At the r2SCAN+rVV10//rev-vdW-DF2 level, O* on Ir(111) with 5.8 pre-adsorbed CH* per nm² (1.03 nm² cell) (remark: the same calculation in rev-vdW-DF2 missed its lab check on clean surfaces) shows a formation energy relative to H$_{2}$O(g) and H$_{2}$(g) of 0.94 eV and an adsorption energy relative to that on the clean surface (positive = destabilized) of 0.51 eV.
At the DD-PBE0 on HSE06 geometries level, the As$_\text{Si}$-N$_\text{i}$ associate in Si-I (charge +1, spin 1/2, about C1 symmetry, nucleus: Si with 4 Si at 2.33 to 2.36 Å, 3.72 Å from the atom with the most spin, the higher in isotropic coupling's size of 2 such) (remark: this charge is never the stable one; the isotropic part lacks core polarization) shows a Fermi-contact hyperfine coupling a for silicon-29 of -22.1 MHz and an axial spin-dipolar term b of the ²⁹Si A-tensor (A∥ = a$_{iso}$ + 2b) of -3.48 MHz.
According to r2SCAN+rVV10 on rescaled r2SCAN geometries, interstitial H diffusion in Mo3 Si1 (#223) (remark: not checked against measurements) has a migration barrier for 3D diffusion without ZPE correction of 0.35 eV and an energy barrier to diffusion in 3D with zero-point vibrational energy from r2SCAN of 0.28 eV.
According to r²SCAN, an extra Cu atom in amorphous Al3O3N (charge +1, mean over cells' lowest sites) (remark: this method missed its lab check; a learned potential made the glass) has a d$_{min}$(Cu–X), X = any neighbouring atom of 1.87 Å.
According to binary-encounter-Bethe (BEB) theory on Hartree-Fock orbitals with an ωB97M-V threshold, gaseous Ti(OMe)3(SMe) (name: (methanethiolato)trimethoxotitanium) (remark: not checked against measurements; Hartree-Fock's electronic state may differ from DFT's) has a total electron-impact ionization cross section at the peak of 22.3 Å² and an electron energy at the peak of the ionisation cross section of 80 eV.
According to PBE0-D3(BJ)//ωB97X-D3(BJ), the gas-phase dissociation Hf(OMe)4(NHMe2) → Hf(OMe)4 + HNMe2 (remark: not checked against measurements) has a bond dissociation energy D_0 of 0.71 eV.
According to transition-state theory on optB88-vdW//r2SCAN+rVV10, the reaction [C11H19O2]* + HfCl4 → Cl* + [C11H19O2]HfCl3* at a full inhibitor layer of 2,2,6,6-tetramethyl-3,5-heptanedione (enol) (bound by Hthd → C11H19O2* + ½ H2; 1.3 per nm²) on bare W(110) slab (1.48 nm² cell, gas at 10 Pa) (remark: not checked against measurements; from a constrained structure, not a true saddle; the product can fall back, so it assumes a further step that takes 1 s; the top may be a constrained point on the way into the layer; with estimated vibrations) has a log10 of the net rate per site in s⁻¹ at 150 °C, ignoring competing reactions of -19.5, a log10 of the net rate per site in s⁻¹ at 250 °C, ignoring competing reactions of -18.5 and a log10 of the net rate per site in s⁻¹ at 350 °C, ignoring competing reactions of -17.7.
According to LAK on r2SCAN geometries, a Zn atom (neighbours O at 1.98, 2.01 and 2.02 Å; nearest metal Zn at 2.58 Å; 1.64 Å from the defect) with the most spin in its sphere at an O vacancy (charge +1; the missing O was bonded to 4 Zn; nearest metals Zn at 1.6 Å, Zn at 2.1 Å, Zn at 2.7 Å, Zn at 2.7 Å and Ga at 3.2 Å) in amorphous gallium-zinc oxide (1:5 Ga:Zn) (remark: a learned potential made the glass; this form is never the stable one in HSE06) has a N$_{s}$↑ − N$_{s}$↓ in the atom's PAW sphere of 0.065 electrons, a p spin population ρ$_{p}$ inside the atom's PAW sphere of 0.055 electrons and a d component of the site-projected spin magnetisation (PAW sphere) of 0.013 electrons.
According to transition-state theory on ωB97M-V//r2SCAN+rVV10, the reaction Mo(cht)(CO)3 → Mo(cht)(CO)2* + CO (Mo(cht)(CO)3 = tricarbonyl(cycloheptatriene)molybdenum) at a full inhibitor layer of bis(dimethylamino)dimethylsilane (bound by SiMe2(NMe2)2 + H* → SiC4H12N* + C2H7N; 2.1 per nm²) on non-crystalline SiO$_{2}$ with 4.1 surface OH groups per square nanometer (1.45 nm² cell, gas at 10 Pa) (remark: not checked against measurements; an unconfirmed saddle; one patch of a glass that a learned potential made; other bonds change too; the slab has a lower form; with estimated vibrations) has a log10(k/s⁻¹) from the adsorbed state at 250 °C of -7.8.
According to PBEsol with a finer k-mesh on r2SCAN+rVV10 geometries, a shorted capacitor of wurtzite AlN (0001) between B-ended TiB2(0001) electrodes (8 cation planes thick, AlB2-type TiB2 strained to fit the film, abrupt single-domain model) (remark: the same calculation in HSE06 missed its lab check) has an electron barrier height for polarization directed away from the interface of 1.65 eV, a Schottky barrier for electrons Φ$_{Bn}$ (P toward the contact) of 2.88 eV, a φ$_{Bp}$ at the interface where P points from the electrode into the film of 2.60 eV and a hole Schottky barrier height with polarization pointing toward the interface of 1.38 eV.
At the r2SCAN on HSE06 geometries level, a vacancy of O next to a vacancy of O in hexagonal La2O3 (P-3m1) (charge -2, spin 1, on the O site with 6 La at a mean 2.73 Å and the O site with 4 La at a mean 2.39 Å, about Cs symmetry, nucleus: O with 4 La at 2.32 to 2.43 Å, 4.58 Å from the atom with the most spin, mean of 2 alike) (remark: in a test radical the isotropic part was over 25% off the all-electron value) shows an isotropic part of the ¹⁷O hyperfine tensor of -1.04 MHz and an anisotropic ¹⁷O hyperfine coupling constant b (A∥ = a + 2b) of -2.06 MHz.
According to r²SCAN, As$_\text{O}$ in cuprite (Cu$_{2}$O) has a Bader charge on As for defect charge state q = 0 of -0.37 e and a Bader charge on As for defect charge state q = -1 of -0.42 e.
According to ωB97X-D3(BJ), gaseous Ni(MeCp)H⁺ (doublet, cation of: hydrido(methylcyclopentadienyl)nickel) has a Ni partial atomic charge (Hirshfeld) of 0.43 e, a net Hirshfeld charge on the C₅H₄Me ligand of 0.58 e, a Hirshfeld charge on the terminal H atom bonded to the central Ni of -0.01 e, a spin population (Hirshfeld) of the nickel atom of 0.86, a Hirshfeld spin population of the methylcyclopentadienyl group of 0.16 and a Hirshfeld N$_{α}$ − N$_{β}$ for the terminal H on the central Ni of -0.02.
According to PBEsol (partly with r2SCAN force constants) + T-matrix and Boltzmann transport, Sb$_\text{Zr}$ in monoclinic ZrO$_{2}$ (#14) (charge +1, no free-carrier scattering, 1e20 defects/cm³, averaged over directions) (remark: the same calculation in r2SCAN missed its lab check on dopants that give free carriers; the defect's scattering is probably a little low; the host's anharmonic force constants fit less well than usual) has a LTC at 300 K with a 20 nm boundary MFP of 4.73 W/m-K, a LTC at 300 K with a 100 nm boundary MFP of 6.56 W/m-K and a LTC at 300 K with a 1000 nm boundary MFP of 8.31 W/m-K.
According to PBEsol on rescaled r2SCAN geometries (VASP), P on Ag's site at the intrinsic stacking fault on (111) in Ag (#225) (relative to its site in the bulk) (remark: not checked against measurements) has an E$_{site}$ at d = 1.2 Å from the fault center (hexagonal layer) of -0.071 eV and a site energy at 3.6 Å from the fault center (cubic stacking) of -0.035 eV.
According to HSE06 on r2SCAN+rVV10 geometries, polar orthorhombic (Pca21) HfO2 with B on 12.5% of the cation sites and compensating vacancies on 3.12% of the O sites (stress-free, one quasi-random Hf28B4O62 cell, lowest unconstrained path found for polarization reversal in 32 formula units) (remark: the saddle is unconfirmed) has a calculated band gap (at the transition state) of 5.59 eV.
At the transition-state theory on r2SCAN+rVV10 level, the reaction [C5H7O2]* + Mo(CO)6 → [C5H7O2]Mo(CO)5* + CO at a full inhibitor layer of acetylacetone (enol) (bound by Hacac + NH2* → C5H7O2* + NH3; 3.4 per nm²), less one molecule per cell, on amorphous Si$_{3}$N$_{4}$ film surface with NH$_{2}$ and NH site densities of 4.3 and 4.3 nm⁻², respectively (1.16 nm² cell, gas at 10 Pa) (remark: not checked against measurements; an unconfirmed saddle; its edge-sharing tetrahedra may be unusually reactive; one patch of a glass that a learned potential made; the slab has a lower form; with estimated vibrations) shows a log10 of the net rate per site in s⁻¹ at 150 °C, ignoring competing reactions of -7.8, a log10 of the net rate per site in s⁻¹ at 250 °C, ignoring competing reactions of -6.3 and a log10 of the net rate per site in s⁻¹ at 350 °C, ignoring competing reactions of -5.3.
According to PBEsol + Boltzmann transport, LiNi2Si (Fm-3m) (remark: the same calculation in r2SCAN missed its lab check) has a phonon-limited electrical resistivity at 295 K of 5.92 μΩ·cm, a phonon-limited electrical resistivity at 373 K of 7.77 μΩ·cm and a phonon-limited electrical resistivity at 673 K of 14.6 μΩ·cm.
According to r²SCAN, an O atom (bonded to 1 In and 2 Zn; to 2 In and 2 Zn without the defect; 3.49 Å from the defect) at an O vacancy holding one H (charge -1; as H on metal; the missing O was bonded to 1 In, 1 Ga and 1 Zn; nearest metals In at 1.7 Å, In at 2.0 Å, In at 2.3 Å, Zn at 2.3 Å and Zn at 3.7 Å) in amorphous In-Ga-Zn-O (In:Ga:Zn = 5:1:6) (remark: not checked against measurements; a learned potential made the glass; the structure isn't a minimum in HSE06; metals trap two of the electrons, and in HSE06 such forms are almost never as stable as charge +1; without the cell's charged background, about 0.2 eV higher per unit of positive charge; with the core hole its sign may differ) has an initial-state O 1s core-level binding energy shift relative to the O average in the defect-free film of 0.08 eV and a change in the atom's initial-state O 1s binding energy on introducing the defect of -0.35 eV.
At the r2SCAN-D4//ωB97X-D3(BJ) level, gas-phase IrH(CO)$_{3}$ fragmenting into Ir(CO)$_{3}$ and atomic hydrogen (remark: not checked against measurements) shows a bond dissociation energy D_0 of 3.25 eV.
At the r²SCAN level, a Zn atom (neighbours O at 1.96, 1.99, 2.01 and 2.03 Å; H at 1.79 Å; nearest metal Ga at 3.06 Å; 1.79 Å from the defect) at interstitial H (charge 0; as H on metal; nearest metals Zn at 1.8 Å, Ga at 2.3 Å, Zn at 2.4 Å, Ga at 2.5 Å and Ga at 3.3 Å) in amorphous InGaZnO4 (cooled at 270 K/ps) (remark: a learned potential made the glass; the structure isn't a minimum in HSE06; the isotropic part lacks core polarization; this form is never the stable one in HSE06) shows a ⁶⁷Zn isotropic hf coupling of -12.2 MHz, a principal ⁶⁷Zn HFCC (smallest in magnitude) of 5.1 MHz, an intermediate-magnitude principal value of the ⁶⁷Zn hyperfine tensor of -19.3 MHz and a largest-magnitude principal component of the zinc-67 hyperfine interaction of -22.4 MHz.
At the RPBE//r2SCAN+rVV10 level, the reaction Zn(N2H4)* + 2 F* → Zn vacancy + ZnF2(N2H4)(g) at a top Zn atom (originally bonded to 4 F and 1 O) on fluorinated wurtzite ZnO(10-10), with 11.9 F per nm² (1.34 nm² cell) (remark: not checked against measurements; the surface is metastable, as it has a lower form) shows a desorption energy of the etching product of 1.15 eV.
At the r2SCAN+rVV10//rev-vdW-DF2 level, the surface reaction Ta(CH$_{3}$)$_{3}$Cl$_{2}$_ads → Ta(CH$_{3}$)$_{2}$Cl$_{2}$_ads + CH$_{3}$_ads on Al$_{3}$Ta(110), Al termination (remark: the same calculation in rev-vdW-DF2 missed its lab check; an adsorbed state has a lower form, perhaps behind a barrier; DFT didn't follow the whole path) shows a transition-state energy relative to the adsorbed reactant of 0.39 eV.
According to r2SCAN+rVV10, the 180° domain wall on (11-20) in wurtzite Al0.500Sc0.500N (the armchair inversion boundary, one random arrangement of 240 sites) (remark: not checked against measurements) has a γ$_{DW}$ of 125 mJ/m².